Simulation summary

| Formula | Case | Functional | Remark | Result |
|---|---|---|---|---|
| reaction Rh(acac)(CO)2* + O* → Rh(CO)2* + CH3C(O)2CHC(CH3)O* on Rh(211) precovered with 7.9 O per nm² | 1.78 nm² cell, acac: acetylacetonate | rev-vdW-DF2 | the layer rearranges into a higher form than its reference, and a lower one may exist; the barrier may be too low, as DFT didn't follow the whole path; DFT didn't follow the whole path | Rh-O separation at the saddle point for the dissociating bond 2.59 Å; forming C-O bond distance at the TS 1.54 Å; magnitude of the imaginary frequency at the transition state in the rigid-slab approximation 58 cm^-1; net QTAIM charge on the adsorbate in the transition state -1.00 e; ZPE correction to E_a,fwd -0.08 eV |
| ferroelectric orthorhombic HfO2 (space group Pca21) with 3.12% of the anion sites occupied by S | uniform P → −P switching, polar ↔ spacer layer conversion, unstressed Hf32O62S2 cell | LDA | not checked against measurements | energy difference between the reversed and initial states at fixed dopant positions 41.3 meV per formula unit; P_sp (half the switching charge along c) 58.1 μC/cm2 |